DFT results

* (101) surface of α-cristobalite SiO$_{2}$ with 4.9 Q³ silanols per nm², reaction O-InMe2* + H2Se → O-InMe(SeH)* + CH4 (co-reactant's ligand exchange; following O-H* + InMe3 → O-InMe2* + CH4; the grafted In is bonded to one O and one OH of the surface), in-plane supercell area of 1.63 nm²: transition-state theory on rev-vdW-DF2//r2SCAN+rVV10 (remark: r2SCAN+rVV10 missed its lab check on barriers) lg(r/s⁻¹) per vacant site for reaction from the gas phase at 100 °C and 1 Torr -2.9, lg(r/s⁻¹) per vacant site for reaction from the gas phase at 200 °C and 1 Torr -1.9, lg(r/s⁻¹) per vacant site for reaction from the gas phase at 300 °C and 1 Torr -1.2, lg(r/s⁻¹) per vacant site for reaction from the gas phase at 400 °C and 1 Torr -0.7, log10 of the rate constant (s⁻¹) for reaction from the adsorbed state at 100 °C 1.5, log10 of the rate constant (s⁻¹) for reaction from the adsorbed state at 200 °C 3.6
* Ge(111) with a single hydrogen atom chemisorbed on each first-layer germanium atom, etch step (*Ge)3GeH + NF2(g) → (*Ge)3Ge• + NHF2(g) (NF2• taking H), simulation cell of 1.25 nm²: transition-state theory on HSE06-D3(BJ)//r2SCAN+rVV10 with a ωB97M-V cluster correction (remark: r2SCAN+rVV10 missed its lab check on barriers; semilocal DFT tends to lower or remove radicals' barriers) log10 of the rate of passage through the TS in s⁻¹ per free site from the gas-phase reactant at 1 Torr and 25 °C -4.4, log10 of the rate of passage through the TS in s⁻¹ per free site from the gas-phase reactant at 1 Torr and 250 °C -1.3, log10 of the rate of passage through the TS in s⁻¹ per free site from the gas-phase reactant at 1 Torr and 600 °C 0.5, log10 of the rate constant in s⁻¹ for reaction from the adsorbed state at 25 °C 4.2